Calculated properties

With RPBE//r2SCAN+rVV10, we obtain for the reaction GeH4(g) → GeH3* + H* (dissociative adsorption) at the two atoms of one dimer (bare Ge and bare Ge) on adsorbate-free Ge(001)-(2×1) strained biaxially by −1.5% in the surface plane (in-plane supercell area 2.48 nm²) (remark: not checked against measurements) an E_ads before reaction (negative = bound) of 0.19 eV and an energy of the product relative to the separated reactants of -0.93 eV.

With rev-vdW-DF2//r2SCAN+rVV10, we obtain for the reaction O-H* + Ir(EtCp)(cod) → O-Ir(cod)* + EtCpH (first ligand exchange; cod = 1,5-cyclooctadiene) on hydroxylated α-cristobalite SiO₂(101) with 4.9 single silanols per nm² (in-plane supercell area 1.63 nm²) (remark: not checked against measurements) an E_ads before reaction (negative = bound) of -0.80 eV, an overall reaction energy, from separated reactants to separated products of 1.47 eV, an energy of reaction from isolated reactants to isolated products, at the best site identified of 0.79 eV, an energy of the adsorbed products relative to the separated reactants, before desorption of 0.04 eV and an E_des of the gaseous product of 1.44 eV.

Calculations on the etch step (*Si)(*SiF)2SiF + HF(g) → (*Si)(*SiF)SiF2 + *SiHF (HF breaking the Si-Si chain bond) on F-covered Si(110) with one adatom bound to each topmost Si (A_cell = 1.25 nm²) with RPBE//r2SCAN+rVV10 (remark: not checked against measurements) yield an adsorption energy E_ads before reaction (negative = exothermic) of 0.06 eV and an E(product) − E(separated reactants) of 0.41 eV.

Calculations on the etch step (*C)2SiH2 + H(g) → (*C)SiH3 + *C• (H• breaking the Si-C back bond, from the Si side; once the site has reacted with 1 H2) on 4H-SiC(0001), with one H on each top Si atom (0.98 nm² cell) with rev-vdW-DF2//r2SCAN+rVV10 (remark: not checked against measurements; on the hexagonally stacked one of this polytype's two terraces) yield an adsorption energy E_ads before reaction (negative = exothermic) of -0.08 eV.